{"formula": "diamond cubic Si", "sg": "Fd-3m", "case": "Ga on Si's site, charge -1", "xc": "PBEsol (partly with r2SCAN force constants) + T-matrix", "remark": "not checked against measurements", "lowest phonon resonance frequency (sharp or broad resonance) in the scattering phase shifts [THz]": 2.9}
{"formula": "Bi diffusion along the coincidence interface of Cu(111) with bcc Ta(110)", "case": "14:10 coincidence cell, rotation angle 10.2°, Ta strained by 3.1% and -2.7%", "xc": "RPBE", "remark": "the same calculation in r2SCAN missed its lab check; an idealized interface", "diffusion barrier of the Bi_CuV_Cu pair along [-101] [eV]": 1.22, "diffusion barrier of the Bi_CuV_Cu pair along [1-21] [eV]": 1.22}